Relaxed structures from a DFT study of an ordered monolayer of the amine C12H27N (R-NH2 → RNH2*, R = dodecyl) on bare rutile TiO2(110)

They can include metastable forms, forms that only their symmetry keeps from distorting, and reference structures, such as a clean host or a free molecule. Many lattices were held, and may come from another functional. Learned potentials proposed many of the starting structures, and made any amorphous part.

A slab (24 C, 58 H, 2 N, 26 O and 12 Ti atoms), relaxed in rev-vdW-DF2 with the first 18 atoms held:
122
Lattice="4.7614 3.4867 0 -3.8299 5.23 0 0 0 48" pbc="T T F"
H -3.136 5.734 1
H -0.756 7.477 1
H -0.01 4.998 1.433
H 2.371 6.741 1.433
O -1.346 6.812 1.391
O 1.035 8.555 1.391
O -1.915 2.615 2.001
O 0.466 4.358 2.001
Ti 0 0 3.27
Ti 2.381 1.743 3.27
O 0.441 1.895 3.27
Ti -0.725 3.487 3.27
O 2.821 3.639 3.27
O -1.89 5.078 3.27
Ti 1.656 5.23 3.27
O 0.491 6.821 3.27
O -1.915 2.615 4.538
O 0.466 4.358 4.538
O -3.798 5.207 5.324
O -1.417 6.951 5.312
O 0.054 2.441 6.541
O 2.43 4.18 6.544
Ti -2.59 6.1 6.517
Ti -0.244 7.818 6.508
O -1.466 4.503 6.597
O 0.923 6.251 6.599
Ti 0.481 4.332 6.686
Ti 2.866 6.069 6.665
O -0.004 0.026 7.856
O -1.439 6.971 7.893
O -1.857 2.543 8.559
O 0.51 4.297 8.564
Ti -3.801 5.204 9.644
Ti -1.424 6.96 9.832
O -1.913 5.043 9.931
O 0.536 6.828 9.891
Ti -0.712 3.449 9.987
O 2.882 3.581 10.046
Ti 1.684 5.203 10.015
O 0.483 1.825 10.055
O -1.905 2.606 11.133
O 0.455 4.368 11.133
H -0.803 5.707 12.05
N -1.18 6.669 12.049
H 0.625 7.753 12.248
H 1.721 1.445 12.522
C -0.281 7.531 12.843
H -0.727 2.172 12.851
H 0.468 3.248 12.855
H 3.027 3.257 13.021
N 0.104 2.446 13.391
H 0.845 6.057 13.955
C 0.15 6.893 14.168
H -3.067 4.862 14.617
C -0.303 2.911 14.725
H -0.939 3.823 14.682
H -0.737 6.453 14.66
H 1.538 3.959 15.128
C 0.801 7.911 15.103
H -0.922 2.124 15.195
H 3.927 3.522 15.243
C 0.907 3.184 15.608
H 1.521 2.265 15.65
H 1.909 6.544 16.379
C 1.173 7.364 16.481
H 0.274 6.915 16.948
C 0.545 3.62 17.025
H -0.03 4.565 16.99
H -2.116 5.39 16.954
C -3.033 4.961 17.405
H 0.069 0.564 17.46
H -0.131 2.867 17.477
H 2.444 4.552 17.478
C 1.764 3.802 17.928
H 2.335 2.854 17.966
H -1.992 3.653 18.784
C -2.723 4.483 18.823
C 1.404 4.238 19.346
H 0.829 5.182 19.302
H -1.262 6.012 19.275
H 1.117 7.548 19.274
H 0.915 1.196 19.749
C -2.185 5.594 19.724
H 0.724 3.488 19.798
H 3.304 5.167 19.8
H 3.182 3.479 20.319
C 2.615 4.428 20.256
H -1.159 4.314 21.139
C -1.891 5.144 21.155
H -2.816 4.729 21.603
H 1.674 5.842 21.59
H -0.437 6.682 21.598
C 2.237 4.892 21.661
H 1.735 1.872 22.048
C -1.364 6.271 22.044
H -0.627 2.33 22.142
H 1.54 4.159 22.112
C 3.433 5.084 22.59
H 3.995 4.134 22.668
H -0.353 5.013 23.491
C -1.082 5.847 23.486
H -2.01 5.446 23.938
H 2.511 6.532 23.897
H 0.377 7.384 23.898
C 3.033 5.561 23.985
H 2.551 2.593 24.331
H 2.294 4.856 24.414
C -0.552 6.99 24.352
H 0.208 2.887 24.494
C -0.553 2.221 24.948
H -0.058 1.239 25.079
C -0.281 6.585 25.799
H 0.467 5.778 25.851
H -1.456 3.752 26.169
C -0.954 2.778 26.314
H -1.2 6.22 26.286
H 0.098 7.432 26.394
H 1.009 3.589 26.817
H 3.053 5.599 26.774
C 0.232 2.945 27.263
H 0.701 1.972 27.485
H -0.07 3.398 28.219

A slab (24 C, 58 H, 2 N, 26 O and 12 Ti atoms), relaxed in rev-vdW-DF2 with the first 18 atoms held:
122
Lattice="-6.2106 3.4867 0 -4.7614 -3.4867 0 0 0 48" pbc="T T F"
H -10.278 0.504 1
H -7.898 2.247 1
H -7.152 -0.232 1.433
H -4.771 1.511 1.433
O -8.488 1.582 1.391
O -6.107 3.325 1.391
O -6.676 -0.872 2.001
O -4.296 0.872 2.001
Ti -2.381 -1.743 3.27
O -4.321 -1.591 3.27
O -9.032 -0.152 3.27
Ti -5.486 0 3.27
Ti 0 0 3.27
O -1.94 0.152 3.27
O -6.651 1.591 3.27
Ti -3.105 1.743 3.27
O -6.676 -0.872 4.538
O -4.296 0.872 4.538
O -10.959 0.002 5.323
O -8.579 1.742 5.312
Ti -9.745 0.879 6.511
Ti -7.397 2.598 6.507
O -4.718 -1.039 6.588
O -8.612 -0.712 6.562
O -2.335 0.708 6.583
O -6.23 1.03 6.561
Ti -6.661 -0.876 6.682
Ti -4.284 0.873 6.686
O -8.569 1.734 7.892
O -6.187 3.459 7.853
O -6.689 -0.844 8.568
O -4.298 0.903 8.569
Ti -4.754 -3.477 9.64
Ti -8.584 1.742 9.821
O -4.323 -1.613 9.881
Ti -7.841 -1.725 10.03
O -9.063 -0.125 10.017
Ti -5.472 0.02 9.999
O -1.885 0.157 9.968
O -6.65 1.644 10.032
O -6.652 -0.858 11.145
O -4.25 0.835 11.147
N -2.618 -1.608 12.072
H -4.676 -1.988 12.213
H -2.792 -0.599 12.188
H -9.839 0.072 12.462
H -7.934 1.657 12.556
C -3.748 -2.342 12.694
H -5.299 1.202 12.921
H -6.404 0.083 13.312
N -6.083 1.028 13.562
C -3.866 -2.144 14.205
H -6.006 -1.822 14.378
H -3.649 -1.086 14.447
H -0.767 -0.037 14.395
H -9.301 0.747 14.714
C -5.241 -2.522 14.766
C -5.66 1.079 14.971
H -4.862 0.349 15.22
H -5.232 2.078 15.168
H -7.336 -0.115 15.569
H -7.613 1.623 15.643
C -6.867 0.844 15.869
C -5.239 -2.51 16.297
H -7.312 -1.973 16.649
H -4.84 -1.538 16.649
H -2.264 -0.222 16.585
H -4.518 -3.268 16.658
C -1.836 0.728 16.956
C -6.615 0.817 17.376
H -5.888 0.026 17.633
H -6.152 1.77 17.699
H -8.383 -0.351 17.788
H -8.641 1.387 17.861
C -7.923 0.593 18.14
C -1.748 0.684 18.484
H -3.537 -0.493 18.805
H -1.037 -0.108 18.785
H -6.067 -1.856 18.852
H -3.8 1.246 18.883
C -3.091 0.45 19.176
C -7.795 0.547 19.661
H -9.589 -0.62 19.984
H -7.09 -0.252 19.953
H -7.344 1.49 20.025
H -3.634 -2.366 20.056
C -9.141 0.322 20.356
C -2.993 0.395 20.702
H -4.787 -0.776 20.997
H -2.288 -0.403 21
H -5.046 0.963 21.072
H -2.549 1.338 21.076
C -4.345 0.165 21.378
C -9.051 0.269 21.882
H -8.348 -0.53 22.18
H -6.076 2.577 22.201
H -4.898 -2.659 22.258
H -8.605 1.211 22.256
C -10.399 0.039 22.567
C -4.283 0.108 22.905
H -6.073 -1.077 23.159
H -3.583 -0.687 23.221
H -6.348 0.66 23.205
H -3.855 1.052 23.293
C -5.653 -0.128 23.543
C -10.314 0.002 24.095
H -9.584 -0.771 24.403
H -7.299 2.251 24.421
H -3.689 -2.526 24.461
H -1.42 0.496 24.451
C -0.686 -0.266 24.774
C -5.62 -0.164 25.069
H -4.971 -0.972 25.436
H -6.626 -0.32 25.496
H -5.226 0.78 25.478
C -0.624 -0.282 26.303
H -2.363 -1.56 26.618
H -2.73 0.181 26.64
H -6.099 2.451 26.635
H -5.008 -2.796 26.666
C -1.983 -0.575 26.939
H -1.929 -0.577 28.038

A slab (24 C, 58 H, 2 N, 26 O and 12 Ti atoms), relaxed in rev-vdW-DF2 with the first 18 atoms held:
122
Lattice="4.7614 3.4867 0 -3.8299 5.23 0 0 0 48" pbc="T T F"
H -3.136 5.734 1
H -0.756 7.477 1
H -0.01 4.998 1.433
H 2.371 6.741 1.433
O -1.346 6.812 1.391
O 1.035 8.555 1.391
O -1.915 2.615 2.001
O 0.466 4.358 2.001
Ti 0 0 3.27
Ti 2.381 1.743 3.27
O 0.441 1.895 3.27
Ti -0.725 3.487 3.27
O 2.821 3.639 3.27
O -1.89 5.078 3.27
Ti 1.656 5.23 3.27
O 0.491 6.821 3.27
O -1.915 2.615 4.538
O 0.466 4.358 4.538
O 0.01 0.007 5.324
O -1.439 6.98 5.313
O -1.47 4.525 6.549
Ti -2.603 6.117 6.516
O 0.904 6.263 6.55
Ti -0.257 7.835 6.511
O 0.037 2.453 6.584
O 2.425 4.2 6.587
Ti -1.905 2.628 6.666
Ti 0.481 4.362 6.675
O -3.795 5.2 7.856
O -1.434 6.965 7.898
O -1.943 2.671 8.552
O 0.452 4.397 8.56
Ti 0.002 0.013 9.644
Ti 2.384 1.748 9.839
O 0.425 1.873 9.9
O 2.87 3.655 9.927
Ti -0.718 3.504 10.015
Ti 1.666 5.247 9.972
O 0.478 6.875 10.036
O -1.926 5.119 10.06
O -1.887 2.59 11.122
O 0.502 4.346 11.125
H 1.756 3.049 12.03
N 2.139 2.09 12.07
H 0.434 0.85 12.263
H 1.69 6.586 12.466
H -0.734 7.343 12.493
C 1.247 1.25 12.898
H -1.986 5.618 13.238
N 1.082 6.844 13.257
H 0.103 5.02 13.558
H -0.123 2.716 13.701
H 1.607 7.53 13.806
C 0.595 1.971 14.09
C 0.805 5.676 14.102
H 1.709 5.059 14.301
H 3.886 3.913 14.447
H 1.366 2.533 14.651
C -0.119 0.987 15.027
H -0.584 6.897 15.174
H -3.213 5.466 15.377
C 0.2 6.155 15.411
H -1.15 4.503 15.705
H -1.548 2.337 15.944
H 0.97 6.709 15.986
C -0.79 1.599 16.261
C -0.397 5.069 16.288
H 2.556 3.48 16.578
H 0.38 4.335 16.572
H -0.041 2.164 16.848
C 3.313 4.036 17.164
H -1.8 6.403 17.238
H 4.07 3.287 17.462
C -1.048 5.649 17.539
H -2.467 4.054 17.841
H 1.899 5.364 18.128
H -0.288 6.204 18.123
C -1.709 4.607 18.429
C 2.653 4.61 18.42
H 1.233 3.005 18.723
H -0.959 3.855 18.736
H 3.411 5.158 19.013
C 1.991 3.558 19.312
H 0.716 0.731 19.358
H 2.744 2.804 19.611
C -2.368 5.205 19.667
H 0.963 7.103 19.968
H 0.579 4.893 20.269
H -1.608 5.756 20.256
C 1.331 4.138 20.565
C -3.037 4.164 20.557
H -0.089 2.536 20.862
H -2.289 3.405 20.857
H 2.089 4.687 21.156
C 0.669 3.086 21.453
H 4.156 3.769 21.5
H 1.422 2.331 21.746
C 1.075 8.244 21.802
H -0.359 6.661 22.126
H -0.752 4.4 22.431
H -2.922 5.308 22.383
C 0.008 3.648 22.714
C 0.417 7.202 22.701
H -1.383 2.02 22.961
H 1.166 6.439 22.982
H 0.761 4.193 23.316
C -0.641 2.564 23.574
H 2.844 3.293 23.69
H 0.126 1.817 23.844
C -0.209 7.786 23.967
H -1.58 6.158 24.326
H 0.557 8.355 24.529
H -2.109 3.806 24.611
C -1.314 3.08 24.844
C -0.819 6.731 24.887
H -0.038 6 25.168
H 2.992 5.741 25.416
H -0.592 3.584 25.505
H 1.601 2.829 25.885
C 2.386 2.1 26.144
H 3.142 2.628 26.748
H -1.902 6.557 26.782

A slab (24 C, 60 H, 2 N, 39 O and 18 Ti atoms), relaxed in rev-vdW-DF2 with the first 27 atoms held:
143
Lattice="-8.5913 1.7433 0 1.4492 -6.9734 0 0 0 48" pbc="T T F"
H -6.449 -4.726 1
H -4.068 -2.983 1
H -1.687 -1.239 1
H -3.322 -5.462 1.433
H -0.941 -3.719 1.433
O -4.658 -3.648 1.391
O -2.277 -1.905 1.391
H -7.152 -0.232 1.433
O -8.488 1.582 1.391
O -0.466 -4.358 2.001
O -6.676 -0.872 2.001
O -4.296 0.872 2.001
O -5.202 -5.382 3.27
Ti -1.656 -5.23 3.27
O -2.821 -3.639 3.27
Ti -4.761 -3.487 3.27
Ti 0.725 -3.487 3.27
O -6.701 -3.335 3.27
O -0.441 -1.895 3.27
Ti -2.381 -1.743 3.27
O -4.321 -1.591 3.27
Ti -5.486 0 3.27
Ti 0 0 3.27
O -1.94 0.152 3.27
O -0.466 -4.358 4.538
O -6.676 -0.872 4.538
O -4.296 0.872 4.538
O -7.135 -5.227 5.305
O -4.731 -3.468 5.324
O -2.393 -1.755 5.327
Ti -5.919 -4.337 6.463
O -0.025 -2.454 6.546
Ti -1.202 -0.891 6.469
O -6.233 1.032 6.547
O -0.887 -6.264 6.579
O -2.404 -4.196 6.569
O -7.1 -2.78 6.583
Ti -3.556 -2.616 6.607
O -4.723 -1.036 6.601
Ti -0.459 -4.357 6.674
Ti -6.675 -0.864 6.685
Ti -4.291 0.871 6.667
O -8.56 1.713 7.826
O -4.75 -3.519 7.897
O -2.349 -1.746 7.907
O -2.865 -6.062 8.555
O -0.481 -4.301 8.56
O -6.703 -0.837 8.568
Ti -0.014 -0.002 9.604
Ti -4.788 -3.527 9.795
Ti -2.406 -1.725 9.809
O -6.707 -3.373 9.927
O -4.322 -1.604 9.908
O -1.894 0.187 9.877
O -5.249 -5.375 10.009
Ti -1.646 -5.192 9.975
O -2.836 -3.58 10.047
Ti -7.866 -1.719 10.032
Ti -5.472 0.009 9.995
O -0.456 -1.835 10.059
O -2.818 -6.101 11.118
O -0.443 -4.379 11.132
O -6.615 -0.921 11.149
H -2.765 -0.207 11.95
N -4.906 -3.351 12.073
H -5.156 -2.349 12.059
N -2.572 -1.211 12.08
H -3.941 -3.465 12.405
H -0.509 -1.401 12.417
H -6.833 -4.045 12.517
H -3.429 -1.558 12.522
H -6.858 0.866 12.586
H -1.688 -3.571 12.888
C -5.842 -4.021 13.009
C -1.441 -1.44 13.001
C -5.429 -5.421 13.448
H -3.249 -5.422 13.548
C -1.564 -2.8 13.671
H 0.555 -3.125 13.835
H -1.396 -0.642 13.767
H -5.957 -3.383 13.905
H -5.609 -0.743 14.073
H -7.691 1.201 14.109
C -4.113 -5.563 14.224
H -2.465 -2.813 14.317
H -0.501 -5.286 14.409
C -0.33 -3.141 14.498
C -5.49 0.019 14.87
H -4.044 -4.788 15.014
H -3.338 -0.243 15.021
C -0.423 -4.498 15.185
H -0.165 -2.355 15.262
H -6.885 -2.892 15.508
H -6.369 -0.106 15.532
H -4.443 -2.44 15.639
C -4.227 -0.282 15.679
H -1.356 -4.557 15.777
H -0.818 0.045 15.907
C 0.776 -4.779 16.086
C -4.286 -1.639 16.39
H -4.075 0.514 16.435
H -2.149 -1.952 16.571
C 0.778 -6.173 16.704
H -5.671 -4.704 16.756
H 0.816 -4.02 16.892
H -5.18 -1.665 17.043
H -3.268 -4.119 17.217
C -3.044 -1.963 17.222
H -0.09 -6.279 17.382
H -8.203 0.08 17.416
C -6.525 -4.745 17.46
C -3.117 -3.305 17.954
H -2.883 -1.155 17.962
H -0.98 -3.565 18.128
H -6.335 -3.95 18.208
H -5.857 0.542 18.179
C -7.996 0.873 18.161
H -4.01 -3.322 18.607
H -2.084 -5.759 18.774
C -1.868 -3.603 18.786
H -6.977 -1.6 18.919
H -0.25 -0.899 18.875
C -6.699 0.545 18.899
C -1.896 -4.951 19.509
H -1.725 -2.796 19.531
H -5.026 -5.62 19.622
H 0.245 -5.218 19.555
H -4.613 -1.141 19.645
C -6.744 -0.791 19.639
H -2.75 -4.979 20.211
C -0.6 -5.251 20.265
H -2.236 -0.453 20.285
H -5.725 -3.298 20.418
C -5.447 -1.131 20.372
H -7.584 -0.781 20.36
H -0.412 -4.441 20.994
C -2.053 0.377 20.989
C -5.501 -2.469 21.111
H -5.213 -0.322 21.088
H -1.089 0.186 21.487
H -4.543 -2.696 21.606
H -2.843 0.336 21.757
H -6.287 -2.465 21.883

A slab (24 C, 60 H, 2 N, 39 O and 18 Ti atoms), relaxed in rev-vdW-DF2 with the first 27 atoms held:
143
Lattice="7.142 5.2301 0 -3.8299 5.23 0 0 0 48" pbc="T T F"
H -3.136 5.734 1
H -0.756 7.477 1
H 1.625 9.221 1
H -0.01 4.998 1.433
H 2.371 6.741 1.433
O -1.346 6.812 1.391
H 4.751 8.485 1.433
O 1.035 8.555 1.391
O 3.415 10.299 1.391
O -1.915 2.615 2.001
O 0.466 4.358 2.001
O 2.846 6.102 2.001
Ti 0 0 3.27
Ti 2.381 1.743 3.27
O 0.441 1.895 3.27
Ti -0.725 3.487 3.27
Ti 4.761 3.487 3.27
O 2.821 3.639 3.27
O -1.89 5.078 3.27
Ti 1.656 5.23 3.27
O 5.202 5.382 3.27
O 0.491 6.821 3.27
Ti 4.037 6.973 3.27
O 2.871 8.565 3.27
O -1.915 2.615 4.538
O 0.466 4.358 4.538
O 2.846 6.102 4.538
O -3.794 5.204 5.303
O -1.395 6.967 5.327
O 0.942 8.675 5.325
O 0.058 2.438 6.534
O 4.811 5.92 6.532
Ti -2.578 6.093 6.467
Ti 2.13 9.547 6.463
O 2.437 4.181 6.557
O -1.461 4.503 6.594
O 0.921 6.246 6.608
Ti -0.223 7.822 6.61
O 3.302 7.993 6.596
Ti -1.883 2.584 6.667
Ti 0.498 4.328 6.673
Ti 2.875 6.075 6.686
O -0.004 0.024 7.815
O 4.781 3.501 7.903
O -1.446 6.968 7.912
O -1.854 2.536 8.552
O 0.531 4.294 8.559
O 2.893 6.039 8.57
Ti -3.789 5.206 9.588
O -1.9 5.02 9.848
Ti -1.392 6.923 9.81
Ti 0.967 8.729 9.809
O 0.524 6.819 9.937
O 2.922 8.587 9.904
O 0.496 1.809 10.043
Ti -0.67 3.432 9.981
Ti 1.694 5.205 10.007
O 5.268 5.347 9.989
Ti 4.081 6.966 10.012
O 2.872 3.568 10.079
O -1.892 2.618 11.132
O 0.456 4.369 11.118
O 2.846 6.13 11.145
H -1.498 5.399 11.981
N -1.373 6.411 12.105
H 1.867 7.737 12.093
N 1.288 8.593 12.086
H 6.209 5.182 12.155
H 0.497 1.838 12.465
H 4.213 3.143 12.511
H -0.435 6.484 12.517
H 2.139 3.726 12.758
C 5.754 4.467 12.863
C 1.434 1.72 13.031
H 3.84 5.411 13.057
H 5.489 7.201 13.457
H 2.735 9.294 13.495
C 1.864 3.061 13.595
C 4.713 5.208 13.702
H -0.126 3.852 13.764
H 1.24 1.005 13.855
H 1.457 5.758 14.115
H 2.76 2.92 14.234
C 5.196 6.535 14.288
C 0.765 3.734 14.408
H 4.37 4.544 14.52
H 3.203 7.337 14.503
H -2.348 4.024 14.85
H 6.097 6.377 14.912
C 1.187 5.092 14.959
C 4.112 7.22 15.125
H 0.46 3.076 15.246
H -0.806 5.892 15.232
H 2.113 4.975 15.554
H 0.848 7.775 15.6
C 4.52 8.582 15.687
C 0.118 5.752 15.825
H 2.518 9.376 15.939
H 3.813 6.559 15.963
H 0.822 0.822 16.303
H -1.702 3.238 16.291
C 0.552 7.089 16.418
C 3.437 9.246 16.541
H -0.16 5.064 16.647
H 2.391 2.667 16.669
H 1.466 6.939 17.024
H 4.016 4.549 17.067
C -3.29 5.367 17.126
C 3.305 2.519 17.275
H 5.683 6.16 17.372
H 3.156 8.564 17.367
H 0.156 2.828 17.737
H -2.374 5.237 17.733
C 3.733 3.853 17.881
C -0.545 0.798 17.98
H 1.736 4.635 18.138
H -0.817 7.057 18.089
H 4.649 3.706 18.483
C -0.125 2.145 18.563
H 3.371 6.524 18.556
C 2.65 4.495 18.746
H -2.118 2.953 18.829
H 6.313 5.346 18.804
H -0.455 4.82 19.149
H 0.794 2.012 19.165
C -1.196 2.814 19.426
C 3.056 5.833 19.361
H 1.056 6.633 19.539
H 2.37 3.792 19.554
C -0.747 4.161 19.988
H 3.949 5.689 19.999
H 2.68 8.538 20.009
C 1.945 6.491 20.182
H -1.473 2.14 20.259
H -2.722 5.049 20.278
H 0.172 4.012 20.582
C -1.795 4.868 20.846
C 2.355 7.83 20.79
H 1.628 5.803 20.987
H -1.426 5.842 21.205
H 1.524 8.298 21.342
H 3.198 7.709 21.49
H -2.062 4.265 21.729

A slab (24 C, 60 H, 2 N, 39 O and 18 Ti atoms), relaxed in rev-vdW-DF2 with the first 27 atoms held:
143
Lattice="7.142 5.2301 0 -3.8299 5.23 0 0 0 48" pbc="T T F"
H -3.136 5.734 1
H -0.756 7.477 1
H 1.625 9.221 1
H -0.01 4.998 1.433
H 2.371 6.741 1.433
O -1.346 6.812 1.391
H 4.751 8.485 1.433
O 1.035 8.555 1.391
O 3.415 10.299 1.391
O -1.915 2.615 2.001
O 0.466 4.358 2.001
O 2.846 6.102 2.001
Ti 0 0 3.27
Ti 2.381 1.743 3.27
O 0.441 1.895 3.27
Ti -0.725 3.487 3.27
Ti 4.761 3.487 3.27
O 2.821 3.639 3.27
O -1.89 5.078 3.27
Ti 1.656 5.23 3.27
O 5.202 5.382 3.27
O 0.491 6.821 3.27
Ti 4.037 6.973 3.27
O 2.871 8.565 3.27
O -1.915 2.615 4.538
O 0.466 4.358 4.538
O 2.846 6.102 4.538
O -3.794 5.243 5.315
O -1.437 6.969 5.332
O 0.929 8.701 5.312
Ti 2.144 9.584 6.421
Ti -0.272 7.825 6.54
O 0.044 2.447 6.588
O 2.428 4.192 6.584
O -1.473 4.517 6.578
O 4.809 5.931 6.57
Ti -2.597 6.12 6.56
O 0.912 6.264 6.575
O 3.29 8.005 6.558
Ti -1.903 2.609 6.682
Ti 0.473 4.362 6.699
Ti 2.86 6.099 6.688
O -1.43 6.968 7.915
O 0.969 8.714 7.855
O 3.319 10.434 7.867
O 0.462 4.381 8.568
O 2.849 6.115 8.568
O 5.219 7.852 8.564
Ti 0.956 8.723 9.643
Ti -3.82 5.233 9.666
O 0.434 1.85 9.944
O 2.883 3.639 9.946
Ti -1.415 6.973 9.871
Ti -0.725 3.481 10.017
O -1.913 5.107 10.036
Ti 1.683 5.225 10.03
O 5.237 5.34 10.006
O 0.494 6.866 10.04
Ti 4.039 6.99 10.028
O 2.851 8.589 10.011
O -1.902 2.615 11.135
O 0.503 4.311 11.137
O 2.875 6.081 11.145
H 1.35 2.746 12.009
N 2.106 2.042 12.082
H 3.335 10.324 12.162
H -2.15 6.406 12.438
H 4.711 5.462 12.453
H 1.012 6.557 12.642
H 3.578 3.434 12.664
H 2.482 8.941 12.862
C 3.095 2.533 13.079
C 2.733 9.999 13.061
N 5.34 5.528 13.258
H 5.549 6.526 13.352
H -1.712 3.955 13.481
C 0.286 6.7 13.458
H -0.23 5.727 13.574
H 2.55 2.872 13.983
H 2.826 5.929 14.232
C -3.519 4.869 14.298
H 4.343 8.071 14.32
H 0.706 0.67 14.391
C -2.374 3.863 14.364
H 1.494 8.028 14.683
C 1.032 7.025 14.753
H 0.234 3.015 15.015
H 1.622 4.979 15.109
C 2.1 5.979 15.065
H 2.971 9.958 15.179
H 0.311 7.087 15.593
C -1.571 4.027 15.654
H -1.117 5.036 15.684
H -0.942 1.967 15.828
H 4.6 5.111 15.806
C -0.486 2.975 15.86
H 3.338 7.224 16.333
C 2.85 6.23 16.372
H -2.268 3.989 16.516
H 2.062 2.107 16.597
H 3.408 4.168 16.707
C 3.901 5.16 16.662
C 0.263 3.155 17.179
H 0.727 4.16 17.207
H 2.129 6.284 17.212
H 0.866 1.089 17.408
C 1.331 2.094 17.43
H 2.634 9.553 17.403
H 5.149 6.397 17.929
H -0.468 3.139 18.012
C 4.671 5.398 17.96
C 5.735 4.337 18.237
H 0.05 6.493 18.159
H 1.435 8.564 18.238
C 2.072 2.284 18.753
H 2.525 3.294 18.778
H 3.963 5.433 18.812
H -1.13 5.456 18.965
C -0.677 6.466 18.995
H 4.465 8.761 18.978
H -0.215 0.335 19.56
H 1.344 2.259 19.588
C 2.648 9.783 19.554
H 1.877 5.651 19.695
H 3.295 7.732 19.806
C 3.738 8.746 19.815
C 0.069 6.648 20.317
H 5.752 4.541 20.391
H 0.518 7.66 20.35
H 0.707 4.591 20.481
C 1.158 5.598 20.534
H -0.842 2.675 20.56
C -2.658 3.736 21.132
H -2.208 4.746 21.129
H -0.655 6.61 21.155
C -1.576 2.688 21.384
H 5.132 6.907 21.45
C 1.901 5.758 21.859
H 2.374 6.751 21.933
H 2.692 4.999 21.975
H 3.757 8.961 21.966
H -1.026 2.882 22.318
H 1.21 5.655 22.713

A slab (12 C, 31 H, 1 N, 26 O and 12 Ti atoms), relaxed in rev-vdW-DF2 with the first 18 atoms held:
82
Lattice="-6.2106 3.4867 0 -4.7614 -3.4867 0 0 0 48" pbc="T T F"
H -10.278 0.504 1
H -7.898 2.247 1
H -7.152 -0.232 1.433
H -4.771 1.511 1.433
O -8.488 1.582 1.391
O -6.107 3.325 1.391
O -6.676 -0.872 2.001
O -4.296 0.872 2.001
Ti -2.381 -1.743 3.27
O -4.321 -1.591 3.27
O -9.032 -0.152 3.27
Ti -5.486 0 3.27
Ti 0 0 3.27
O -1.94 0.152 3.27
O -6.651 1.591 3.27
Ti -3.105 1.743 3.27
O -6.676 -0.872 4.538
O -4.296 0.872 4.538
O -10.944 -0.014 5.314
O -8.566 1.724 5.323
Ti -9.765 0.843 6.505
Ti -7.355 2.606 6.507
O -4.71 -1.048 6.565
O -8.606 -0.72 6.593
O -2.329 0.696 6.556
O -6.226 1.021 6.59
Ti -6.653 -0.892 6.689
Ti -4.269 0.85 6.693
O -2.371 -1.728 7.852
O -6.199 3.475 7.899
O -6.652 -0.913 8.571
O -4.257 0.838 8.57
Ti -8.558 1.738 9.638
Ti -10.921 0.008 9.809
O -6.678 1.576 9.948
O -4.272 -1.624 9.979
O -8.998 -0.118 9.953
Ti -5.485 -0.016 10.021
Ti -3.081 1.71 10.034
O -1.91 0.087 10.063
O -4.327 0.904 11.142
O -6.655 -0.895 11.153
H -6.006 2.227 12.124
N -6.062 3.254 12.088
H -3.431 -1.16 12.158
H -0.78 0.047 12.43
H -8.794 0.014 12.582
C -9.775 0.322 12.986
C -3.664 -1.651 13.117
H -4.714 -1.366 13.321
H -2.584 0.885 13.27
H -9.868 -0.143 13.988
H -7.921 2.095 14.028
C -2.758 -1.073 14.202
C -2.839 0.455 14.259
H -6.552 -0.454 14.41
H -3.893 0.75 14.428
H -5.661 -2.695 15.17
H -3.033 -1.496 15.189
C -1.957 1.081 15.337
C -6.822 -0.881 15.397
H -7.878 -0.595 15.571
H -5.741 1.699 15.603
H -4.89 -0.555 16.317
H -2.226 0.659 16.326
C -5.944 -0.265 16.487
C -6.043 1.258 16.575
H -7.099 1.551 16.723
H -9.756 0.332 16.8
H -6.22 -0.706 17.466
H -4.13 1.555 17.542
C -5.185 1.856 17.691
C -10.03 -0.107 17.781
H -4.868 -3.291 17.964
H -2.728 -1.014 17.973
H -8.085 0.183 18.675
H -5.491 1.416 18.661
C -3.003 -1.472 18.938
C -9.13 0.49 18.864
H -4.028 -1.141 19.177
H -2.329 -1.063 19.707
H -9.402 0.054 19.843

A slab (12 C, 31 H, 1 N, 26 O and 12 Ti atoms), relaxed in rev-vdW-DF2 with the first 18 atoms held:
82
Lattice="4.7614 3.4867 0 -3.8299 5.23 0 0 0 48" pbc="T T F"
H -3.136 5.734 1
H -0.756 7.477 1
H -0.01 4.998 1.433
H 2.371 6.741 1.433
O -1.346 6.812 1.391
O 1.035 8.555 1.391
O -1.915 2.615 2.001
O 0.466 4.358 2.001
Ti 0 0 3.27
Ti 2.381 1.743 3.27
O 0.441 1.895 3.27
Ti -0.725 3.487 3.27
O 2.821 3.639 3.27
O -1.89 5.078 3.27
Ti 1.656 5.23 3.27
O 0.491 6.821 3.27
O -1.915 2.615 4.538
O 0.466 4.358 4.538
O -3.81 5.229 5.315
O -1.434 6.97 5.325
Ti -2.63 6.088 6.506
Ti -0.221 7.853 6.508
O 0.049 2.448 6.585
O 2.424 4.188 6.579
O -1.473 4.515 6.575
O 0.914 6.263 6.569
Ti -1.901 2.606 6.697
Ti 0.476 4.356 6.686
O -3.821 5.224 7.899
O -1.415 6.956 7.855
O -1.915 2.616 8.575
O 0.46 4.383 8.567
Ti -1.427 6.983 9.641
Ti -3.796 5.242 9.808
O 0.501 1.89 9.944
Ti -0.727 3.473 10.029
O 2.813 3.591 9.952
O -1.894 5.102 9.982
Ti 1.643 5.218 10.025
O 0.461 6.846 10.056
O 0.48 4.327 11.144
O 2.868 6.063 11.153
N 4.581 3.703 12.082
H 3.627 4.088 12.102
H -1.198 5.863 12.132
H 0.71 7.971 12.439
H 0.653 2.078 12.586
C 0.668 1.045 12.977
C -1.739 5.746 13.085
H -1.762 4.652 13.251
H 1.012 6.099 13.273
H 0.211 1.075 13.986
H 2.872 2.289 14.062
C 0.513 5.928 14.247
C -0.937 6.417 14.197
H 0.515 4.827 14.367
H -1.488 2.817 14.467
H -1.421 6.231 15.175
H 1.315 7.669 15.26
C 2.772 6.078 15.429
C 1.325 6.565 15.373
H 2.781 4.974 15.524
H 0.776 3.018 15.715
H 0.831 6.361 16.343
H -1.223 4.309 16.499
C -1.197 3.205 16.584
H 0.287 1.635 16.701
C 0.257 2.742 16.653
H 2.993 3.15 16.966
H -1.702 2.964 17.539
C 1.022 3.32 17.844
H 0.979 4.426 17.801
C 2.482 2.872 17.908
H -1.306 6.995 17.96
H -3.345 5.047 18.22
H 0.508 3.032 18.782
H 3.204 4.563 19.04
C 3.251 3.46 19.091
C 0.881 8.239 19.137
H 0.952 7.141 19.221
H 2.743 3.177 20.031
H -3.344 5.189 19.994
